Simulation summary

Task: estimate the mBJ result for N2SiZn [P3m1, No. 156].
Answer: harmonic mean of the directional hole effective masses 0.851 m_e